We ran r²SCAN+D4 on mercury(II) bromide iodide [Cmc2₁] and found that its volume is 37.2 Å³ per atom.
We ran r²SCAN+rVV10 on MgZr₂I₄Cl₂ [P3̄m1] and found that its volume is 28.1 Å³ per atom.